According to DFT (PBEsol), LaMnAs(100) in No. 129 (8.0 Å thick) has a workfunction of 2.72 eV.
According to PBEsol+D3, a sheet of AlGa5Te5Se has an EA of 3.50 eV.
According to PET-MAD-S 1.6 (machine-learned potential), Cd2SSe in R-3m has an atomic volume of 21.5 Å³/atom.
According to DFT (PBEsol), fergusonite yttrium niobate(010) (10.9 Å thick) has an ionisation energy of 7.11 eV.
At the MACE-MPA-0 (machine-learned potential) level, MgZn2S3 in No. 9 shows a heat of formation of -1.01 eV atom⁻¹.
At the PBE+D3(BJ) level, neutral V_Se (site 2 of 5) in Ga8Te2Se5S in No. 6 (32-atom cell, chemical potentials of the pure elements) shows a ΔEf of 3.06 eV.
According to DFT (PBEsol), RbNiCl3 (rubidium nickel chloride) in No. 194 (remark: not the ground state) has a K0 of 20 GPa.
According to HSE06 hybrid DFT, the (100) surface of Al5P2As3 in I-4m2 (4.0 Å film) has a calculated band gap of 2.69 eV.
According to DFT (PBE), CsNa2BO3(100) in No. 59 (5.9 Å thick) has an EA of 1.11 eV.
According to DFT (PBEsol), AuLiTe4(010) in No. 13 (4.4 Å thick) has an EA of 4.15 eV.
At the r2SCAN meta-GGA level, Pb_W in Ta2WMoN4 in No. 187 (1 of 4 replaced) shows a DOS within ~0.4 eV of EF of 0.378 states/eV per atom.
According to HSE03, neutral V_Sc (site 2 of 2) in Sc3InN4 in No. 65 (simulation box of 32 atoms) has a calculated gap between the highest occupied and lowest unoccupied levels of 0.000 eV.